Computed values

When TiMoN2 (P-6m2) (at 3 GPa) is calculated with GGA-PBEsol, the density of states within about 0.2 eV of the Fermi level is 0.338 states/eV per atom and the mean Fermi velocity is 2.059 10⁵ m/s.
We ran GGA-PBE on RuPd (P4/mmm, no. 123) and found that its density of states within about 0.2 eV of the Fermi level is 1.577 states/eV per atom and its mean Fermi velocity is 3.716 10⁵ m/s.